Computed values

Zr4BiTe3 in P-6m2, no. 187
functional: r²SCAN+D4
mass density: 8.08 g/cm³
energy relative to competing phases: 43 meV per atom
density of states at the Fermi level: 0.51 per eV per atom

LiNbO3-type lithium tantalate
functional: the study of doping limits (r²SCAN, against HSE06's band edges)
n-type doping limit below the CBM: 0.33 eV
p-type pinning level E_pin − E_VBM: 2.09 eV

Fe2Mn5 in C2/m, no. 12
functional: r²SCAN
formation enthalpy: 0.1 eV/atom

Fe3Co4Ge2 in P-3m1, (01-13) surface
functional: r²SCAN
surface energy σ: 2.0 J/m²

TiTaSe4 in P2/m
functional: r²SCAN+rVV10
E_exf per unit area: 22.1 meV Å⁻²
exfoliation energy per unit area without the van der Waals term: 5.09 meV Å⁻²

hafnium digermanide (HfGe2) in Cmcm, no. 63
functional: r²SCAN
formation enthalpy: -0.5 eV/atom

hexagonal elpasolite CrNaCs2F6
functional: HSE
calculated VBM–CBM gap: 5.9 eV

WAl20Y11O48 in F222, no. 22
functional: r²SCAN
mean atomic volume: 11 Å³ per atom

Ag2CdSiO4 in I-4
functional: r²SCAN
net spin moment: 0.0 Bohr magnetons per atom

AlGa2Te3 in C2/m, no. 12
functional: DD-r²SCANH with spin-orbit coupling
calculated VBM–CBM gap: 2.2 eV

Rb2SiS3 in C2/m, no. 12
functional: HSE
calculated Eg^dir: 3.99 eV
calculated energy gap including spin-orbit interaction: 3.91 eV

Al8In3CoSb12 in P1, no. 1
functional: r²SCAN+rVV10
largest atom-resolved magnetic moment: 2.06 Bohr magnetons
spontaneous magnetization: 0.03 T
abs(P(EF)): 96 %
energy advantage of parallel spin alignment over the best alternative arrangement: 14 meV per magnetic atom